We ran Eliashberg theory (on r²SCAN's linear response, with PBEsol's spin-orbit correction) on TaRh6In5 (Cmmm) and found that its Sommerfeld coefficient γ in r2SCAN, with any correction for spin-orbit coupling is 12.56 mJ/(mol K²), its superconducting temperature by anisotropic Eliashberg theory in r2SCAN, with any correction for spin-orbit coupling is 0.0 K, its electron-phonon coupling λ is 0.291, its superconducting temperature by isotropic Eliashberg theory in r2SCAN, with any correction for spin-orbit coupling is 0.0 K, its product of λ and the phonons' mean square energy in r2SCAN, with any correction for spin-orbit coupling is 59 meV² and its logarithmic mean energy of the phonons that couple is 12.3 meV. When Gd4Mo4O11 (Pbam) is calculated with r²SCAN, with PBEsol+U's ε∞, the static dielectric constant is 19. When Zr2AlN (P63/mmc) is calculated with the RPA on the rivals' mixture (on r²SCAN's orbitals), the energy above the rivals' mixture by the RPA is 34 meV per atom. We ran r²SCAN+rVV10 on Sr2PdO3 (Immm) (remark: or more) and found that its hole mass in the heaviest direction is 50 mₑ. We ran r²SCAN+D4 on La4Rh2Br3 (P-3m1) and found that its shear modulus is 14 GPa and its Young's modulus is 36 GPa. When Cd4OS3 (P-43m) is calculated with Boltzmann equation in the hybrid HSE06, the share of the lattice thermal conductivity that is tunnelling between modes at 300 K by the Boltzmann equation in HSE06 is 1.69 %, the ratio of the best direction's lattice thermal conductivity to the worst's at 300 K by the Boltzmann equation in HSE06 is 1.00, the lattice thermal conductivity in its worst direction at 300 K by the Boltzmann equation in HSE06 is 8.02 W/(m K), the mean width of the phonons, as a share of their frequency, at 300 K by the Boltzmann equation in HSE06 is 1.08 %, the mean lattice thermal conductivity at 300 K by the Boltzmann equation in HSE06 is 8.02 W/(m K) and the mean lattice thermal conductivity in HSE06 at 300 K in grains of 20 nm is 2.25 W/(m K). We ran r²SCAN+rVV10 on Cd2SeS (R3m) and found that its lattice thermal conductivity along a at 300 K by the Boltzmann equation in r2SCAN is 5.94 W/(m K), its lattice thermal conductivity along b at 300 K by the Boltzmann equation in r2SCAN is 5.94 W/(m K), its lattice thermal conductivity along c at 300 K by the Boltzmann equation in r2SCAN is 6.01 W/(m K), its free path beyond which half of the heat is carried at 300 K by the Boltzmann equation in r2SCAN is 96.8 nm, its mean lattice thermal conductivity with one isotope of each element at 300 K by the Boltzmann equation in r2SCAN is 6.09 W/(m K) and its share of the heat-carrying phonons' scattering that is by four-phonon collisions at 300 K by the Boltzmann equation in r2SCAN is 42.0 %. When LaSbS3 (Pnma) is calculated with a fit to the RPA's screening (on r²SCAN's bands), the inverse range of the screening is 1.25 Å⁻¹.